intermetallic Mg2Pd2Ga3, (001) surface slab, roughly 12 angstroms thick, using the ordered phase's crystallographic axes, outermost gallium atoms replaced by aluminum / DFT-LDA / theoretical bandgap: 0.0 eV
TiGa (I41/amd) / HSE / theoretical bandgap: 0.0 eV
rhombohedral Ga2Al2NP3 (R3m) / r²SCAN+D3(BJ) / theoretical bandgap: 0.4 eV
monoclinic Hf6C3N2O (C2/m) / MS-B86bl / theoretical bandgap: 0.0 eV
rhombohedral Nb3N2 (niobium nitride) (R-3c) / HISS / theoretical bandgap: 0.0 eV
rhombohedral intermetallic BaLa2Co(11-20) surface (R3m), slab thickness = 6.1 Å / HSEsol / theoretical bandgap: 0.0 eV
TaPt (Pmma) / rev-vdW-DF2 / theoretical bandgap: 0.0 eV; vs lab value: TaPt (phase not stated): band gap = 0 eV (a metal, no gap)
rhombohedral MnPtF6 (manganese platinum fluoride) (R-3) / GGA-PBEsol (remark: not the ground state) / theoretical bandgap: 0.6 eV